Computed values

Formula	Symmetry	System	Method	Remark	Net spin on the atom (in its Voronoi cell) [electrons]
diamond cubic Si	Fd-3m	Pt on Si's site next to interstitial O, charge +1, spin 1/2, about Cs symmetry, nucleus: Si with 4 Si at 2.35 to 2.37 Å, 6.03 Å from the atom with the most spin, mean of 2 alike	DD-PBE0 on HSE06 geometries	probably depends on the cell's size	0.019